When In₂GaAlAs₂P₂ (space group Pmm2) is calculated with r2SCAN+D4, the Debye characteristic temperature from elastic data is 332.5 K.

We ran r2SCAN meta-GGA on Ga₂PAs (space group Pmn2₁) and found that its Debye characteristic temperature from elastic data is 392.8 K.

When the magnesium zinc tin oxide MgZn₃Sn₂O₈ (space group R3̄m) is calculated with MACE-MPA-0 (machine-learned potential), the Debye characteristic temperature from elastic data is 443.5 K.

When Yb₄S₃O (space group Pm3̄m) is calculated with MACE-MPA-0 (machine-learned potential), the Debye characteristic temperature from elastic data is 247.8 K.

We ran SevenNet-l3i5 (machine-learned potential) on HfZrCo₂Ni₂Si₄ (space group C2/m) and found that its Debye characteristic temperature from elastic data is 390.9 K.

We ran MACE-MPA-0 (machine-learned potential) on In₅GaP₂As₄ (space group Pm) and found that its Debye characteristic temperature from elastic data is 241.8 K.

When In₄P₂AsSb (space group Cm) is calculated with PET-OMAD-S (machine-learned potential), the Debye characteristic temperature from elastic data is 236.8 K.

When TiSiN₂O (space group Cm) is calculated with SevenNet-0 (machine-learned potential), the Debye characteristic temperature from elastic data is 619.6 K.